Calculated properties

Formula; Symmetry; System; Functional; Remark; Result
the gas-phase dissociation HiPr-fmd → (CH3)2CHNHCHNC(CH3)2 + H; -; parent molecule: N,N'-diisopropylformamidine; CCSD(T)//ωB97X-D3(BJ); not checked against measurements; D_0 3.69 eV
gaseous Pt(CO)2(NMe3)⁺; -; doublet, cation of: dicarbonyl(trimethylamine)platinum; ωB97X-D3(BJ); -; zero point energy (ZPE) 3.810 eV
α-cristobalite SiO2 (101) with silanol number αOH = 4.9 nm⁻² (single silanols); -; "O atom (in C3H9O4Si; bonded to O and C; accepting an H bond from O) of the adsorbed product of the step O-SiMe2(OMe)* + O3 → O-SiMe(OMe)(OOOMe)* (earlier: SiMe2(OMe)2 binds at O-H and loses OMe as MeOH), coverage 0.61 per nm²"; r2SCAN ΔSCF on r2SCAN+rVV10 geometries; "not checked against measurements; the product may have lower forms"; "O 1s core-level shift with respect to O bound to another O in gaseous O3 -1.84 eV; initial-state (IS) contribution to the O 1s core-electron binding energy (CEBE) shift from O bound to another O atom in gaseous O3 -0.29 eV; final-state part of ΔBE(O 1s) vs. O bonded to O in O3(g) -1.55 eV"
interstitial F in amorphous Ga-Zn oxide (Ga:Zn = 1:2); -; at a site where it rests at charge -1 as a fluoride ion, with F bonded to Zn at 2.04 Å, Zn at 2.11 Å, Zn at 2.14 Å, Fermi level at the conduction band minimum, against ½F2; HSE06 (relaxed in HSE06); "a learned potential made the glass; not checked against measurements; one site in one model"; E^f (q = -1) -3.56 eV
HfN; Fm-3m, #225; V_N–Br complex, Br next to 6 Hf and 12 N, including the vacancy's formation, Br taken from HBr with release of H2, removed N referred to the pure element; PBEsol on rescaled r2SCAN geometries; not checked against measurements; "dissolution energy neglecting zero-point vibrations 7.80 eV; solution energy E_sol with r²SCAN ZPE 7.82 eV"
bare monoclinic HfO2(-111); -; one impact of a neutral 25 eV Br atom, incident along the normal, aimed at a point 0.1 Å from the highest Hf atom, on a line that passes 1.69 Å from O at the top and 0.10 Å from Hf 0.9 Å below the top, slab at 0 K, depths below the host's highest atom, negative above it; r2SCAN molecular dynamics; "the total energy wasn't well conserved; one trajectory, not a mean"; "E_kin,proj(t = 1.2 fs) 25.08 eV; E_kin,proj(t = 9.2 fs) 25.21 eV; E_kin,proj(t = 17.3 fs) 25.49 eV; E_kin,proj(t = 25.3 fs) 25.66 eV; E_kin,proj(t = 33.5 fs) 21.53 eV; E_kin,proj(t = 42.8 fs) 1.70 eV"
β-Si3N4(0001) with NH2 and NH coverages of 6.0 and 6.0 nm⁻²; -; "band of the bend of NH bonded to two Si (the higher in wavenumber of 2 such; 3 modes per cell) at the reacting site before the step N-H* + HfBr4 → N-HfBr3* + HBr, 1.5 nm² cell"; r2SCAN+rVV10; such values missed their lab check in r2SCAN+rVV10; "mean harmonic wavenumber weighted by IR intensity 1217 cm⁻¹; harmonic freq. (deuterated, H → D) 1037 cm⁻¹"
reaction SiHCl3* → SiHCl2* + Cl* on Si-terminated MnP-type RhSi(011) (axes b < a < c) precovered with 3.8 PF3 per nm²; -; 1.58 nm² cell; rev-vdW-DF2; "this method missed its lab check on clean surfaces' barriers; the clean surface's value is doubtful; it binds differently on the clean surface"; transition-state energy relative to that on the clean surface, both referenced to the gas phase 1.30 eV